| formula | symmetry | theory | average nearest-neighbor distance around Hf (CN = 15) [angstrom] |
|---|---|---|---|
| orthorhombic ordered Hf0.5Ti1.5NiSi2 | Amm2, #38 | DFT (r2SCAN) | 2.907 |
| triclinic ordered Hf1.5Zr0.5Fe2Cu | P1, #1 | DFT (r2SCAN) | 2.956 |